{"compound": "ScZr2C2", "space_group": "Immm", "method": "r²SCAN", "lightness in the CIE L*a*b* color space": 68, "a* value": 0.00, "CIE b*": 2, "CIE 1976 a,b chroma": 2}
{"compound": "SrNpBr6", "space_group": "R-3", "method": "r2SCAN+U", "shortest Np–Br distance [Å]": 2.77, "shortest Sr–Br distance [Å]": 3.07}
{"compound": "MgPuBr6", "space_group": "P-31m", "method": "HSE06", "computed minimum vertical gap between the valence and conduction bands [eV]": 2.04}
{"compound": "CaMg2Rh2", "space_group": "P4/mbm", "method": "r²SCAN", "volume per atom [Å3/atom]": 17.9}